DFT results

compound, case, functional, remark, result
elementary step CH3C(CH)O* + O* → CH3C(C)O* + OH* on Cu(111), -, rev-vdW-DF2, -, "C–H distance in the transition state, breaking bond 1.43 Å; H···O distance in the TS geometry (bond making) 1.26 Å; imaginary frequency of the transition state (magnitude, rigid slab) 1595 cm⁻¹; Bader charge on the adsorbate in the transition state (net) -1.49 e; ΔE_ZPE‡ for the forward reaction -0.16 eV"
reaction MeCpH* → (MeCp)* + H* on Ir(111), MeCpH: 1-methylcyclopentadiene, rev-vdW-DF2, -, "C–H distance in the transition state, breaking bond 1.46 Å; imaginary frequency of the transition state (magnitude, rigid slab) 714 cm⁻¹; Bader charge on the adsorbate in the transition state (net) 0.00 e; ΔE_ZPE‡ for the forward reaction -0.12 eV"
decomposition step of surface-bound cyclic CH2CH2CH2CH2CH2CH2 to cyclic CH2CH2CH2CH2CH2CH plus adsorbed H on Ru(0001), -, rev-vdW-DF2, -, "C–H distance in the transition state, breaking bond 1.64 Å; imaginary frequency of the transition state (magnitude, rigid slab) 882 cm⁻¹; Bader charge on the adsorbate in the transition state (net) -0.12 e; ΔE_ZPE‡ for the forward reaction -0.15 eV"
dissociation of adsorbed CH3CH2CH2 into CH3CHCH2* and H* on Si-terminated t-MoSi2(112) (tetragonal), -, rev-vdW-DF2, "the barrier may be too low, as DFT didn't follow the whole path", "C–H distance in the transition state, breaking bond 1.98 Å; imaginary frequency of the transition state (magnitude, rigid slab) 410 cm⁻¹; Bader charge on the adsorbate in the transition state (net) -0.70 e; ΔE_ZPE‡ for the forward reaction -0.19 eV"
the reaction Cu(hfac)2* → Cu(CF3C(O)CC(CF3)O)(hfac)* + H* on Al-terminated θ-CuAl2(001) precovered with 2.7 CH3 per nm², "1.83 nm² cell, hfac: hexafluoroacetylacetonate", rev-vdW-DF2, "the barrier may be too high, as the path starts above the reactants' lowest state; the surface itself rearranges", "C–H distance in the transition state, breaking bond 1.83 Å; imaginary frequency of the transition state (magnitude, rigid slab) 1308 cm⁻¹; Bader charge on the adsorbate in the transition state (net) -6.08 e; ΔE_ZPE‡ for the forward reaction -0.23 eV"
decomposition step of surface-bound cyclic CCH(O)CH2CH2CCHCH2CH to cyclic CCH(O)CH2CH2CCHCHCH plus adsorbed H on Rh(211), -, rev-vdW-DF2, -, "C–H distance in the transition state, breaking bond 1.21 Å; imaginary frequency of the transition state (magnitude, rigid slab) 311 cm⁻¹; Bader charge on the adsorbate in the transition state (net) -0.85 e; ΔE_ZPE‡ for the forward reaction -0.11 eV"
elementary step CH3CHCHCH2* + * → CH2CHCHCH2* + H* on Mo(110), -, rev-vdW-DF2, -, "C–H distance in the transition state, breaking bond 1.53 Å; imaginary frequency of the transition state (magnitude, rigid slab) 967 cm⁻¹; Bader charge on the adsorbate in the transition state (net) -1.03 e; ΔE_ZPE‡ for the forward reaction -0.13 eV"
CH3NCH2CHN(CH3)CH3(a) → CH3NCH2CHN(CH2)CH3(a) + H(a) on NiSi(111)-Ni/Si, -, rev-vdW-DF2, -, "C–H distance in the transition state, breaking bond 1.79 Å; imaginary frequency of the transition state (magnitude, rigid slab) 323 cm⁻¹; Bader charge on the adsorbate in the transition state (net) -1.41 e; ΔE_ZPE‡ for the forward reaction -0.18 eV"
dissociation of adsorbed HCHO into HCO* and H* on Si-terminated t-WSi2(112) (tetragonal), -, rev-vdW-DF2, -, "C–H distance in the transition state, breaking bond 1.68 Å; imaginary frequency of the transition state (magnitude, rigid slab) 716 cm⁻¹; Bader charge on the adsorbate in the transition state (net) -1.71 e; ΔE_ZPE‡ for the forward reaction -0.17 eV"
the reaction CHCHC* → CHCC* + H* on N-terminated ε-TaN(10-11), -, rev-vdW-DF2, a much lower path may exist, "C–H distance in the transition state, breaking bond 1.70 Å; imaginary frequency of the transition state (magnitude, rigid slab) 609 cm⁻¹; Bader charge on the adsorbate in the transition state (net) -1.60 e; ΔE_ZPE‡ for the forward reaction -0.17 eV"
the reaction CH3CO* → CH2CO* + H* on Si-terminated IrSi(011) (axes b < a < c), -, rev-vdW-DF2, -, "C–H distance in the transition state, breaking bond 1.65 Å; imaginary frequency of the transition state (magnitude, rigid slab) 731 cm⁻¹; Bader charge on the adsorbate in the transition state (net) -0.73 e; ΔE_ZPE‡ for the forward reaction -0.17 eV"
CH3CH2CH2C(a) → CH3CH2CHC(a) + H(a) on CoSi(100)-Co/Si, -, rev-vdW-DF2, -, "C–H distance in the transition state, breaking bond 1.83 Å; imaginary frequency of the transition state (magnitude, rigid slab) 431 cm⁻¹; Bader charge on the adsorbate in the transition state (net) -1.09 e; ΔE_ZPE‡ for the forward reaction -0.14 eV"
CH3CH2CH2CH2(a) → CH3CH2CH2CH(a) + H(a) step on the C49-TiSi2(021) slab terminated by Si (bulk cell with a < c < b), -, rev-vdW-DF2, -, "C–H distance in the transition state, breaking bond 1.85 Å; imaginary frequency of the transition state (magnitude, rigid slab) 232 cm⁻¹; Bader charge on the adsorbate in the transition state (net) -1.32 e; ΔE_ZPE‡ for the forward reaction -0.17 eV"
dissociation of adsorbed CH3CH(CH3)CH3 into CH3CH(CH2)CH3* and H* on Al-terminated Al3Ta(110), -, rev-vdW-DF2, -, "C–H distance in the transition state, breaking bond 1.67 Å; imaginary frequency of the transition state (magnitude, rigid slab) 1195 cm⁻¹; Bader charge on the adsorbate in the transition state (net) -0.98 e; ΔE_ZPE‡ for the forward reaction -0.18 eV"
the reaction C2H5* → C2H4* + H* on Co/Si-terminated CoSi2(110), -, rev-vdW-DF2, "the barrier may be too low, as DFT didn't follow the whole path", "C–H distance in the transition state, breaking bond 1.58 Å; imaginary frequency of the transition state (magnitude, rigid slab) 744 cm⁻¹; Bader charge on the adsorbate in the transition state (net) -0.34 e; ΔE_ZPE‡ for the forward reaction -0.13 eV"
the reaction Sc(CH3CH(CH2)CH3)Br2* → Sc(CH3C(CH2)CH3)Br2* + H* on Al/Sc-terminated Al3Sc(111), -, rev-vdW-DF2, "the barrier may be too low, as DFT didn't follow the whole path", "C–H distance in the transition state, breaking bond 1.68 Å; imaginary frequency of the transition state (magnitude, rigid slab) 637 cm⁻¹; Bader charge on the adsorbate in the transition state (net) -0.60 e; ΔE_ZPE‡ for the forward reaction -0.15 eV"
CH2CCHCC(a) → CHCCHCC(a) + H(a) on NiAl(110)-Al/Ni, -, rev-vdW-DF2, -, "C–H distance in the transition state, breaking bond 1.80 Å; imaginary frequency of the transition state (magnitude, rigid slab) 686 cm⁻¹; Bader charge on the adsorbate in the transition state (net) -2.59 e; ΔE_ZPE‡ for the forward reaction -0.18 eV"
the reaction CH3CH2CH* → CH3CH2C* + H* on Sc/Si-terminated ScSi(010) (axes c < a < b), -, rev-vdW-DF2, the program warned about an electronic state, "C–H distance in the transition state, breaking bond 1.61 Å; imaginary frequency of the transition state (magnitude, rigid slab) 1026 cm⁻¹; Bader charge on the adsorbate in the transition state (net) -1.89 e; ΔE_ZPE‡ for the forward reaction -0.14 eV"
CH3CHC* ⟶ CH2CHC* + H* at the Si-terminated (011) facet of PtSi (lattice constants b < a < c), -, rev-vdW-DF2, -, "C–H distance in the transition state, breaking bond 1.58 Å; imaginary frequency of the transition state (magnitude, rigid slab) 901 cm⁻¹; Bader charge on the adsorbate in the transition state (net) -1.16 e; ΔE_ZPE‡ for the forward reaction -0.15 eV"
elementary step CH3CH(CH3)NC* + O* → CH3CH(CH2)NC* + OH* on Ni(111), -, rev-vdW-DF2, -, "C–H distance in the transition state, breaking bond 1.50 Å; H···O distance in the TS geometry (bond making) 1.23 Å; imaginary frequency of the transition state (magnitude, rigid slab) 1535 cm⁻¹; Bader charge on the adsorbate in the transition state (net) -1.12 e; ΔE_ZPE‡ for the forward reaction -0.21 eV"